Calculated properties

Compound; Space group; Theory; Remark; Result
Mn2FeNi3; Cmmm, #65; MEAM (force field); doubtful: it relaxed to a cell whose proportions differ from the given one's by over 8%; volume 11.6 Å³/atom
Nb6WC2N5; P3m1; MACE-MPA-0 (machine-learned potential); -; elastic constant C44 83.86 GPa